{"compound": "antifluorite K2O", "space_group": "Fm-3m, cubic", "system": "F-on-O substitution, 1 in every 8 substituted", "method": "DFT (LDA)", "remark": "doubtful", "total spin magnetic moment of the cell [μB]": 0.000, "largest atomic spin magnetic moment [μB]": 0.000}
{"compound": "ScGa2AlO6", "space_group": "Cm", "system": "neutral Ga vacancy (site 2 of 2), 30-atom cell", "method": "DFT (PBE)", "total spin magnetic moment of the cell [μB]": 3, "largest atomic spin magnetic moment [μB]": 0.523}
{"compound": "Sn4SSe7", "space_group": "P3m1, trigonal", "system": "As-on-Se substitution (site 5 of 7), 1 in every 21 substituted", "method": "r²SCAN+rVV10", "remark": "doubtful", "total spin magnetic moment of the cell [μB]": 0.241, "largest atomic spin magnetic moment [μB]": 0.055}
{"compound": "willemite-II Si3N4", "space_group": "I-43d, cubic", "system": "C-on-N substitution, 1 in every 16 substituted", "method": "DFT (PBE)", "total spin magnetic moment of the cell [μB]": 1, "largest atomic spin magnetic moment [μB]": 0.222}
{"compound": "β-PbF2", "system": "Ag-on-Pb substitution, 1 in every 8 substituted", "method": "DFT (r2SCAN)", "total spin magnetic moment of the cell [μB]": 1, "largest atomic spin magnetic moment [μB]": 0.248}
{"compound": "K2TaNbO6", "space_group": "P4/mmm, tetragonal", "system": "W-on-Nb substitution, 1 in every 4 substituted", "method": "DFT (PBE)", "remark": "doubtful", "total spin magnetic moment of the cell [μB]": 0.234, "largest atomic spin magnetic moment [μB]": 0.028}
{"compound": "K2NiF4-type Rb2MgF4", "space_group": "I4/mmm, tetragonal", "system": "Na-on-Mg substitution, 1 in every 5 substituted", "method": "DFT (PBE)", "total spin magnetic moment of the cell [μB]": 1, "largest atomic spin magnetic moment [μB]": 0.125}
{"compound": "TlAlF4", "space_group": "I4/mcm, tetragonal", "system": "neutral missing Tl atom, 24-atom simulation cell", "method": "DFT (r2SCAN)", "remark": "doubtful", "total spin magnetic moment of the cell [μB]": 1}
{"compound": "Mo3Ru6Co", "space_group": "P3m1, trigonal", "system": "Cr-on-Mo substitution (site 1 of 3), doped with 16.7% chromium", "method": "DFT (r2SCAN)", "remark": "doubtful", "total spin magnetic moment of the cell [μB]": 5.887}
{"compound": "In3As2Sb", "space_group": "I-4m2", "system": "Si substituting for Sb, 1 in 5", "method": "hybrid DFT (HSE06)", "total spin magnetic moment of the cell [μB]": 1, "largest atomic spin magnetic moment [μB]": 0.058}
{"compound": "Al7As4Sb3", "space_group": "R3m, rhombohedral", "system": "neutral missing Al atom (site 2 of 7), 42-atom simulation cell", "method": "DFT (PBEsol)", "remark": "doubtful", "total spin magnetic moment of the cell [μB]": 0.225, "largest atomic spin magnetic moment [μB]": 0.036}
{"compound": "BaSrTiSnO6", "space_group": "Pmm2, orthorhombic", "system": "neutral H interstitial, 30-atom simulation cell", "method": "DFT (LDA)", "total spin magnetic moment of the cell [μB]": 1, "largest atomic spin magnetic moment [μB]": 0.281}
{"compound": "Ga2AlN3", "space_group": "P3m1, trigonal", "system": "C-on-N substitution (site 1 of 6), doped with 5.56% carbon", "method": "DFT (LDA)", "remark": "doubtful", "total spin magnetic moment of the cell [μB]": 0.000, "largest atomic spin magnetic moment [μB]": 0.000}
{"compound": "Zr2SSe2Te", "space_group": "P3m1, trigonal", "system": "Ta-on-Zr substitution (6-fold site), 1 in every 8 substituted", "method": "DFT (r2SCAN)", "remark": "doubtful", "total spin magnetic moment of the cell [μB]": 1.09}
{"compound": "PbTiO3", "space_group": "Pm, monoclinic", "system": "In-on-Pb substitution, 1 in every 6 substituted", "method": "DFT (LDA)", "remark": "doubtful", "total spin magnetic moment of the cell [μB]": 0.999}
{"compound": "HfZrO4", "space_group": "Cmmm", "system": "neutral Zr vacancy, 24-atom cell", "method": "DFT (PBE)", "remark": "doubtful", "total spin magnetic moment of the cell [μB]": 3.989}
{"compound": "α-quartz SiO2", "space_group": "P3221, trigonal", "system": "B-on-Si substitution, doped with 11.1% boron", "method": "DFT (PBE)", "total spin magnetic moment of the cell [μB]": 1, "largest atomic spin magnetic moment [μB]": 0.219}
{"compound": "La2FeAlO6", "space_group": "R-3, rhombohedral", "system": "neutral missing Fe atom, 40-atom simulation cell", "method": "DFT (PBEsol)", "total spin magnetic moment of the cell [μB]": 6, "largest atomic spin magnetic moment [μB]": 1.588}
{"compound": "In2Ga2Se3Te", "space_group": "P3m1, trigonal", "system": "Bi-on-Te substitution, 1 in every 4 substituted", "method": "RPBE", "remark": "doubtful: the moment doesn't fit the electron count, so bands are partly filled on this k-mesh", "total spin magnetic moment of the cell [μB]": 0.667, "largest atomic spin magnetic moment [μB]": 0.135}
{"compound": "GeSi2N4", "space_group": "P21/m, monoclinic", "system": "neutral missing N atom (site 3 of 4), 28-atom simulation cell", "method": "AM05", "remark": "doubtful", "total spin magnetic moment of the cell [μB]": 0.458, "largest atomic spin magnetic moment [μB]": 0.065}
{"compound": "LiIO3", "space_group": "P63", "system": "N substituting for O, 16.7% N", "method": "DFT (PBE)", "total spin magnetic moment of the cell [μB]": 1, "largest atomic spin magnetic moment [μB]": 0.583}
{"compound": "MgSiO3", "space_group": "C2/m, monoclinic", "system": "neutral missing Mg atom, 30-atom simulation cell", "method": "DFT (PBEsol)", "remark": "doubtful: the moment doesn't fit the electron count, so bands are partly filled on this k-mesh", "total spin magnetic moment of the cell [μB]": 1.786, "largest atomic spin magnetic moment [μB]": 0.518}
{"compound": "monoclinic KO3Cl", "system": "Te-on-Cl substitution, 1 in every 8 substituted", "method": "DFT (r2SCAN)", "total spin magnetic moment of the cell [μB]": 1, "largest atomic spin magnetic moment [μB]": 0.232}
{"compound": "BaZnBO3F", "space_group": "P-6", "system": "neutral F vacancy, 28-atom cell", "method": "PBE+rVV10L+U", "total spin magnetic moment of the cell [μB]": 0.999, "largest atomic spin magnetic moment [μB]": 0.096}
{"compound": "wurtzite AlN", "space_group": "P63mc, hexagonal", "system": "neutral H interstitial, 48-atom simulation cell", "method": "DFT (r2SCAN)", "total spin magnetic moment of the cell [μB]": 1, "largest atomic spin magnetic moment [μB]": 0.295}
{"compound": "Ge3Si13", "space_group": "Pm, monoclinic", "system": "neutral missing Si atom (site 10 of 13), 32-atom simulation cell", "method": "DFT (PBE)", "remark": "doubtful", "total spin magnetic moment of the cell [μB]": 0.106, "largest atomic spin magnetic moment [μB]": 0.013}
{"compound": "chalcopyrite CuInSe2", "space_group": "I-42d, tetragonal", "system": "Ti-on-In substitution, doped with 25% titanium", "method": "DFT (r2SCAN)", "total spin magnetic moment of the cell [μB]": 0.979, "largest atomic spin magnetic moment [μB]": 0.804}
{"compound": "MgZnO2", "space_group": "P3m1, trigonal", "system": "neutral missing Zn atom, 36-atom simulation cell", "method": "DFT (PBEsol)", "total spin magnetic moment of the cell [μB]": 2, "largest atomic spin magnetic moment [μB]": 0.239}
{"compound": "TaRuSb", "space_group": "F-43m", "system": "Mo substituting for Ta, 1 in 8", "method": "DFT (PBEsol)", "remark": "doubtful: the moment doesn't fit the electron count, so bands are partly filled on this k-mesh", "total spin magnetic moment of the cell [μB]": 0.777, "largest atomic spin magnetic moment [μB]": 0.528}
{"compound": "Ba3ZrSn2O9", "space_group": "P4/mmm, tetragonal", "system": "N-on-O substitution (site 1 of 4), 1 in every 18 substituted", "method": "DFT (PBEsol)", "total spin magnetic moment of the cell [μB]": 1.001}
{"compound": "B2AsSb", "space_group": "R3m, rhombohedral", "system": "neutral missing As atom, 28-atom simulation cell", "method": "revPBE", "total spin magnetic moment of the cell [μB]": 1, "largest atomic spin magnetic moment [μB]": 0.070}
{"compound": "Ge3Si3N8", "space_group": "C2", "system": "C substituting for N (site 2 of 4), 1 in 16", "method": "LAK", "total spin magnetic moment of the cell [μB]": 1, "largest atomic spin magnetic moment [μB]": 0.403}